* Zn₂SiSe₄ (#121), (211)-oriented surface: r²SCAN surface energy 0.4 J/m2